When the reaction C3H7O* → C3H6O + H* at a full inhibitor layer of isopropanol (bound by iPrOH → C3H7O* + ½ H2; 3.8 per nm²) on pristine Ru(0001) (supercell area of 1.57 nm²) is calculated with transition-state theory on optB88-vdW//r2SCAN+rVV10 (remark: r2SCAN+rVV10 missed its lab check on layers' densities and losses), the Arrhenius activation energy for product desorption into the gas phase at 250 °C is 0.78 eV and the log10 k in s⁻¹ for the product desorption step at 250 °C is 9.9. We ran HSE06+D3(BJ) on an O dangling bond (backed by two Hf) with Cl in place of the O near the interface of amorphous HfO2 on monolayer WSe2 (1.1 Å deep in a-HfO2, measured from interface 1) (remark: one site in one model; shallow levels aren't counted) and found that its stable charge state q for all Fermi levels in the gap of the WSe2 monolayer is 0.00 e. When aqueous [WO3(O2)]²⁻ (roughly trigonal bipyramidal, singlet, ligand bound by 2 O; ligand, in any protonation state: peroxide) is calculated with ωB97M-V/SMD//B3LYP-D4 with no outer waters, the net atomic charge of tungsten from intrinsic atomic orbitals is 2.02 e, the IAO fragment charge of the O2 ligand is -1.19 e and the mean IAO partial charge per oxo oxygen is -0.94 e. We ran ωB97M-V/C-PCM//B3LYP-D4 on HF-induced splitting of GeH(SiH3)(OH)-SiH3 (SiGe model cluster) at its Ge–Si bond under aqueous conditions (3 additional explicit water molecules, 1 M etchant, associative mechanism) (remark: this method missed its lab check; ωB97M-V's barriers for Ge and SiGe are far above those from measured etch rates) and found that its maximum Gibbs energy rise from the reactants or any minimum to a later transition state at 25 °C is 164.0 kJ/mol and its lg(k/s⁻¹) per bond from Eyring theory at 25 °C and c(etchant) = 1 mol/L is -15.9. When the gas-phase dissociation CF3CH2⁺ (rearranged) → CH2=CF2 + F⁺ (parent molecule: 2,2,2-trifluoroethyl radical) is calculated with ωB97M-V//ωB97X-D3(BJ) (remark: not checked against measurements), the 0 K dissociation energy is 11.19 eV. We ran r2SCAN+rVV10 on the reaction MoO2Cl2 → MoO2Cl* + Cl* at a full inhibitor layer of ethanol (bound by EtOH → C2H5O* + ½ H2; 5.4 per nm²), less one molecule per cell, on pristine Co(0001) (supercell area of 1.47 nm²) (remark: not checked against measurements; the reference layer relaxed to a lower form) and found that its reaction energy to the adsorbed products, relative to the separated reactants is -2.27 eV. When an O atom (neighbours Zn at 1.84 Å (which has 3 O), Zn at 1.85 Å (4 O), Zn at 1.96 Å (4 O)) in low-density amorphous structure of InGaZnO4 at 4.75 grams per cubic centimetre (melt-quench model no. 6, without defects) is calculated with HSE06 ΔSCF on r2SCAN geometries (remark: not checked against measurements; a learned potential made the glass), the O 1s chemical shift in binding energy, referenced to the average of all O sites in the defect-free film is -0.37 eV. When the aqueous reaction CH3COOH + Ga(OH)2(NHGa(OH)2(H2O))(H2O) → Ga(OH)2(OC(O)(CH3))(H2O) + Ga(OH)2(NH2)(H2O) (un-ionized molecules at 1 M in pure water, without explicit solvation) is calculated with r2SCAN-D4/SMD//B3LYP-D4 (remark: checked against only a few measurements), the ΔG of reaction (25 °C) is -26.6 kJ/mol. When La–Ti co-doped polar o-phase ZrO2 (Pca2_1) with La on 6.25% and Ti on 3.12% of cation sites, compensated by vacancies on 1.56% of O sites (stress-free, one Zr29La2TiO63 SQS, most favourable unconstrained ferroelectric reversal path identified in a cell of 32 f.u.) is calculated with r2SCAN+rVV10, the transition-state cell volume normalized per cation site is 34.52 Å^3 and the computed bandgap energy (at the transition state) is 3.39 eV. We ran r2SCAN + transition-state theory with r2SCAN vibrations on trinickel silicide [Pm-3m] (no deviation from stoichiometry) (remark: this method missed its lab check on diffusion in compounds; uses lower magnetic states in which it wasn't relaxed) and found that its Ea of the net-transport (non-tracer) diffusivity of Si at 300 °C is 3.45 eV, its log10 D_Si (cm²/s) at 100 °C, net transport, not tracer is -46.3, its log10 D_Si (cm²/s) at 300 °C, net transport, not tracer is -30.0, its log10 D_Si (cm²/s) at 400 °C, net transport, not tracer is -25.5, its frequency factor D0 for net Si transport (not the tracer value) is 2 cm²/s and its activation volume ΔV* of the net-transport diffusion coefficient of Si (not the tracer coefficient) is 1.02 atomic volumes. We ran HSE06-D3//r2SCAN+rVV10 on Pt(MeCp)Me3 adsorbed on bare Si(100), with buckled dimers (p(2×2)) (adsorbed as the whole molecule, 0.85 per square nanometre) (remark: the same calculation in r2SCAN+rVV10 missed its lab check; partly dissociated, with a bond stretched by over 18%; at best metastable, as a reacted form is lower in r2SCAN+rVV10) and found that its electronic adsorption energy ΔE_ads, exothermic negative is -1.97 eV. When the band of the umbrella of SiH3 bonded to Si (one mode per cell) at the reacting site after the step SiH4(g) → SiH3* + H* (at the two atoms of one dimer (bare Si and bare Si)) on clean Si0.5Ge0.5(001)-2×1 (simulation cell of 2.5 nm²) is calculated with DFT-PBEsol (remark: not checked against measurements; the product may have lower forms), the surface-normal component of the infrared intensity per cell is 100 km/mol.